Calculated properties

| Compound | Space group | Case | Theory | Remark | Specific surface energy [J/m2] |
|---|---|---|---|---|---|
| Ni3CoTe8 | #166 | (12-32) face, nonmagnetic calculation | r2SCAN | - | 0.45 |
| BaMgO2 | P3121 | (01-11) surface | r2SCAN | - | 1.08 |
| Ge4Se3S | #2 | (001) face | r²SCAN+rVV10 | - | 0.25 |
| InTe2 | P-3m1 | (10-11) surface | rev-vdW-DF2 | - | 0.36 |
| Sc2Ru3Ga | #65 | (010) face | r2SCAN | - | 1.90 |
| WNiB | #12 | (201) face, nonmagnetic calculation | r2SCAN | - | 3.37 |
| CsAg7Bi8F32 | I4/mmm | (213) surface | PBEsol | perhaps lowered by a distortion | 0.31 |
| BaCu3O4 | #65 | (131) face | r²SCAN+U+rVV10 | - | 1.06 |
| ZnMoN2 | #160 | (11-20) face | r2SCAN | - | 2.53 |
| Ti2CuAuSi2 | #26 | (102) face | r2SCAN | - | 1.46 |
| CuCoO2 | P63/mmc | (10-11) surface, no spin | r²SCAN+U | - | 1.81 |
| MoSi2-type Zr2Pd | #139 | (107) face | r2SCAN | - | 1.78 |
| CdSe3I2 | #2 | (001) face | r2SCAN | - | 0.06 |
| Ta2Fe3AlSb | #62 | (100) face, nonmagnetic calculation | r2SCAN | - | 1.93 |
| PbIn2S4 | #62 | (001) face | r²SCAN+rVV10 | - | 0.59 |
| A15 Zr3Au | - | (310) face | r2SCAN | - | 1.94 |